First-principles data

amorphous gallium zinc oxide with an atomic Ga:Zn ratio of 1:2, Zn atom (with a share of the trapped electrons; neighbours O at 1.93, 2.03 and 2.07 Å; nearest metal Zn at 2.40 Å; 1.83 Å from the defect) at an O vacancy (charge 0; the missing O was bonded to 1 Ga and 3 Zn; nearest metals Zn at 1.7 Å, Zn at 1.8 Å, Zn at 1.9 Å, Ga at 3.0 Å and Zn at 3.2 Å) by LAK ΔSCF on r²SCAN geometries (remark: not checked against measurements; a learned potential made the glass; includes a lasting rearrangement of the glass) => core-level Zn 2p binding-energy shift (relative to its element's mean in the defect-free film) -0.18 eV
intermediate in the gas-phase formation of WH(PH2)(CO)5 from W(CO)5 and PH3 via oxidative addition, singlet, with both the old and the new bonds by PBE0-D3(BJ)//ωB97X-D3(BJ) (remark: not checked against measurements) => enthalpy at 298 K relative to the separated reactants -78.3 kJ/mol
HfO2/SiO2 on Si0.75Ge0.25(001) strained to Si, Si atom (bonded to 1 H at 1.48 Å, 2 Si at 2.35 Å and 1 Ge at 2.39 Å; bonded to the added H; 1.6 Å into the Si0.75Ge0.25 from the Si0.75Ge0.25/SiO2 interface at the channel's upper face) at a Si vacancy with added 2 H (charge -1; spin moment 1 μB; 2.5 Å into the Si0.75Ge0.25 from the Si0.75Ge0.25/SiO2 interface at the channel's upper face) in a stack by r²SCAN ΔSCF on HSE06 geometries (remark: atoms' shifts narrowly missed their lab check; one small model of the interface; the alloy is an ordered stand-in; the mean of any spin-split line; the frozen core made Si's shifts 12% too large in test molecules) => core-level Si 2p binding-energy shift (relative to the same atom without the defect) -0.36 eV
hexagonal boron nitride, O–O complex (O_N–O_N), at the measured lattice, charge +1, spin 1/2, about Cs symmetry by HSE06 => net spin on all the B atoms 0.79 electrons, net spin on all the N atoms 0.11 electrons, net spin on all the O atoms 0.10 electrons
diamond cubic Si (space group Fd-3m), Au on Si's site next to interstitial Li, charge -1, spin 1/2, about C1 symmetry, nucleus: Si with 3 Si at 2.32 to 2.36 Å, 1 Au at 2.41 Å and 1 Li at 2.69 Å, 3.81 Å from the atom with the most spin by PBEsol on HSE06 geometries (remark: rough, as it's sensitive to the k-mesh; the isotropic part lacks core polarization) => isotropic ²⁹Si hyperfine coupling a -19.4 MHz, axial ²⁹Si hyperfine coupling b (A∥ = a + 2b) -6.79 MHz
reaction Hf(NH2)Cp2Cl2* → HfCp2(NH)Cl2* + H* on Hf/N-terminated HfN(100) by rev-vdW-DF2 => N-H distance in the transition state (breaking bond) 1.37 Å, magnitude of the transition state's imaginary frequency (rigid slab) 1405 cm-1, net Bader charge on the adsorbate in the transition state -1.85 e, zero-point correction to the forward barrier -0.13 eV
gas-phase abstraction Hf(N(CH3)2)3Cp + OH → Hf(CH3NCH2)(N(CH3)2)2Cp + H2O by ωB97X-D3(BJ) => C-H distance (reacting bond in the first reactant) 1.11 Å, C-H Mayer bond order (reacting bond in the first reactant) 0.95, Hirshfeld charge on the Hf in the first reactant 0.63 e, Hirshfeld charge on the C at the reaction site in the first reactant -0.07 e
zinc-blende gallium(III) arsenide (space group F-43m), Si–vacancy complex (Si_Ga–Va_Ga), in its lowest form at each charge by r2SCAN (remark: the spin is unsure) => relaxation volume (charge 0) -17.0 Å³, slope of the formation energy with tensile biaxial strain in the (001) plane (charge 0, minimum over orientations) 59 meV/%, slope of the formation energy with tensile biaxial strain in the (001) plane (charge 0, maximum over orientations) 102 meV/%, slope of the formation energy with tensile strain under uniaxial stress along [110] (charge 0, minimum over orientations) -3 meV/%, slope of the formation energy with tensile strain under uniaxial stress along [110] (charge 0, maximum over orientations) 65 meV/%
wurtzite GaN (space group P63mc), O on N's site next to a vacancy of N, net spin 1 μB at charge +1 and 0 μB at charge 0 by HISS (remark: such barriers missed their lab check, and real ones can be far lower) => classical capture barrier from the configuration-coordinate curves (electron capture at charge +1) 0.01 eV, Marcus capture barrier (electron capture at charge +1) 0.01 eV, classical capture barrier from the configuration-coordinate curves (hole capture at charge 0) 1.63 eV, Marcus capture barrier (hole capture at charge 0) 1.38 eV
hydroxylated monoclinic ZrO2(-111), with 2.3 terminal OH, 2.3 bridging OH and 2.3 H2O per nm², reaction O-H* + InMe3 → O-InMe2* + CH4 (first ligand exchange), 1.33 nm² cell by r²SCAN+rVV10 => H-C distance at the transition state (a bond that the reaction forms) 1.41 Å, In-O distance at the transition state (a bond that the reaction forms) 2.17 Å, O-H distance at the transition state (a bond that the reaction breaks) 1.23 Å, In-C distance at the transition state (a bond that the reaction breaks) 2.45 Å, lower bound on the transition state's imaginary frequency 1063 cm-1
copper dialuminide (space group I4/mcm), C16 structure, in tension along [110], other stresses relaxed by r2SCAN => transverse strain (along [001], at 1% tensile strain) -0.3 %, transverse strain (along [001], at 2.5% tensile strain) -0.6 %
SiH2Cl adsorbed on Si-terminated tetragonal WSi2(112) precovered with 16.9 F per nm², 1.24 nm² cell by optB88-vdW//rev-vdW-DF2 (remark: the same calculation in rev-vdW-DF2 missed its lab check on clean surfaces; the surface itself rearranges; the layer rearranges into a lower form than its reference; the layer has a lower arrangement that the search missed; may include a further rebuilding of the surface) => formation energy (against SiH4(g), HCl(g) and H2(g)) -0.54 eV, change in adsorption energy from the clean surface (positive if weaker) 1.22 eV
bond scission step CHCCHCC* → CCCHCC* + H* on the Al/Co-terminated (110) facet of CoAl decorated with Al adatoms at 14.3 nm⁻², 0.91 nm² cell by r²SCAN+rVV10//rev-vdW-DF2 (remark: the same calculation in rev-vdW-DF2 missed its lab check on clean surfaces' barriers; the surface itself rearranges; the slab's lower magnetic state isn't used) => activation barrier from the adsorbed reactant 1.78 eV, reverse activation barrier from the separately adsorbed products 1.38 eV, energy of the transition state less that on the clean surface, both relative to the gas 2.31 eV
unsupported 6-cation-layer ZrO2 (101) slab cleaved from the tetragonal P42/nmc phase, indexed on a 3.6 × 3.6 × 5.2 Å cell, 1×2 cell, bare, doped with 2 Al for Zr and 1 O vacancy per 91 Å² cell, dopants in the outermost cation layer by PBEsol on r²SCAN+rVV10 geometries (remark: not checked against measurements) => solution energy (taking up corundum and giving off monoclinic ZrO2) 0.592 eV per Al, change on doping in the vacuum-level step (face near the dopants minus far face) 0.06 eV
slab of Pca2_1 Hf0.5Zr0.5O2(111) in contact on both sides with the (111) surface of short-circuited platinum electrodes, 6 cation planes thick, ordered alloy, fcc Pt strained to fit the film, abrupt single-domain model, polarization counted from cubic fluorite, with 1/2 H added for each outermost cation at its top interface, polarized away from the top interface by LDA on r²SCAN+rVV10 geometries (remark: not checked against measurements; an electrode reconstructed in the reference capacitor) => shift of the top interface's electron barrier from the stoichiometric interface's -0.29 eV
reaction Rh(EtCp)(CO)2(g) + 0.1786 CH3CH2OH(g) → Rh(s) + 5/7 cyclo[C(CHCH3)CHCHCHCH](g) + 2.179 CH2CO(g) by ωB97M-V with measured sublimation enthalpies (remark: this method missed its lab check) => reaction enthalpy at 298 K 2.34 eV
interstitial F near the a-Al2O3/a-InGaZnO4 interface, 0.2 Å into the amorphous Al2O3 from interface 1, bonded to 2 Al at charge +1, bonded to 3 Al at charge -1, Fermi level at the VBM of amorphous InGaZnO4, against F2 molecules by HISS (remark: one site in one model; not checked against measurements) => formation energy (charge -1) 0.45 eV
Zn2SiO4 with an amorphous structure, reaction Zn-O + HF → Zn-F + H-O of one molecule with one Zn-O bond, at one 1.95 Å bond picked as typical, with the attacked Zn bonded to 4 O, and the leaving O to 1 Si and 2 Zn at angles of 109° and 135° to the bond by transition-state theory on r²SCAN+rVV10 (remark: not checked against measurements; a learned potential made the glass; other bonds change too; the search is unsure in glasses with a metal; includes the molecule's move from another atom, where it may react more easily; rough, as the saddle's unstable mode wasn't resolved; the attacked bond doesn't fully break; a higher saddle may lie on the way; no tunnelling or back reaction) => log10 of the rate constant in s⁻¹ (once the molecule is beside the bond, 400 °C) 5.0, log10 of the rate constant in s⁻¹ (once the molecule is beside the bond, 900 °C) 8.2
MgO (space group Fm-3m), Cr on Mg's site, neutral, 4 unpaired electrons, 1e20 defects/cm³ by PBEsol (partly with r²SCAN force constants) + T-matrix and Boltzmann transport (remark: the same calculation in r2SCAN missed its lab check; leaves out scattering by the defect's spin or reorientation; sensitive to a small gap between the defect's levels) => mean phonon-defect scattering rate from the force-constant change alone (2 THz) 0.80 ns⁻¹, mean phonon-defect scattering rate from the force-constant change alone (3 THz) 3.9 ns⁻¹, mean phonon-defect scattering rate from the force-constant change alone (4 THz) 11 ns⁻¹, mean phonon-defect scattering rate from the force-constant change alone (6 THz) 42 ns⁻¹, mean phonon-defect scattering rate from the force-constant change alone (8 THz) 47 ns⁻¹, mean phonon-defect scattering rate from the force-constant change alone (12 THz) 73 ns⁻¹
hydroxylated (101) surface of α-cristobalite SiO2, 4.9 OH nm⁻², all single silanols, reaction O-Ga(NMe2)2* + H → O-Ga(NMe2)(NMeCH2)* + H2 (hydrogen abstraction by a radical; following O-H* + Ga(NMe2)3 → O-Ga(NMe2)2* + HNMe2; the grafted Ga is bonded to one O and one OH of the surface), 1.63 nm² cell by HSE06-D3(BJ)//r²SCAN+rVV10 (remark: not checked against measurements; includes a rearrangement after desorption) => overall barrier (largest rise from any state to a later one, desorption included) 0.10 eV
tetragonal STO, vanadium-on-Ti substitution, net spin 1 μB at charge 0 and 2 μB at charge -1 by HISS (remark: depends on the cell's size; may include a distortion of the host itself; such values missed their lab check) => relaxation energy (charge 0, from the geometry of charge -1) 1.20 eV, Huang Rhys factor (charge 0, from the geometry of charge -1) 25, effective phonon energy (charge 0, along the 0/-1 configuration coordinate) 41 meV, relaxation energy (charge -1, from the geometry of charge 0) 1.27 eV, Huang Rhys factor (charge -1, from the geometry of charge 0) 28, effective phonon energy (charge -1, along the 0/-1 configuration coordinate) 40 meV
amorphous Ga2O3, O atom (bonded to 3 Ga at 1.78 to 2.00 Å), defect-free, quenched sample 8 by r²SCAN with semicore states (remark: such values missed their lab check; a learned potential made the glass; the sign means little, as η is near 1) => quadrupole coupling C_Q of ¹⁷O 4.94 MHz
amorphous gallium zinc oxide with an atomic Ga:Zn ratio of 2:1, O atom (bonded to 2 Ga and 1 Zn; 3.85 Å from the defect) (the lower in coupling of 2 such) at interstitial H (charge +1; as a hydroxyl; nearest metals Zn at 2.4 Å, Zn at 2.5 Å, Ga at 2.6 Å, Zn at 2.7 Å and Ga at 3.0 Å) by HSE06 on r²SCAN geometries (remark: such values missed their lab check; a learned potential made the glass; includes a lasting rearrangement of the glass; the sign means little, as η is near 1) => quadrupole coupling C_Q of ¹⁷O -3.07 MHz
phosphorus ingress at the (10-11) face of ruthenium, 1.5 P atoms/nm², from its most stable site on the surface to that 2.15 to 4.3 Å deep by BEEF-vdW + harmonic transition-state theory on rescaled rev-vdW-DF2 geometries and vibrations (remark: not checked against measurements; the saddle leads to a state with a displaced host atom) => log10 of the rate constant in s⁻¹ (200 °C) -45.3, log10 of the rate constant in s⁻¹ (300 °C) -35.3, log10 of the rate constant in s⁻¹ (400 °C) -28.2